DFT results

amorphous InGaZnO4, O atom (bonded to 2 In, 1 Ga and 1 Zn; 3.03 Å from the defect) at interstitial H (charge -1; as a hydroxyl; nearest metals Zn at 2.4 Å, Zn at 2.5 Å, Zn at 2.6 Å, In at 2.6 Å and Ga at 2.8 Å); HSE06 on r²SCAN geometries (remark: such values missed their lab check; a learned potential made the glass; it may ionize in a larger cell; metals trap two of the electrons, and in HSE06 such forms are almost never as stable as charge +1); nuclear quadrupole coupling constant C_Q of ¹⁷O: 1.92 MHz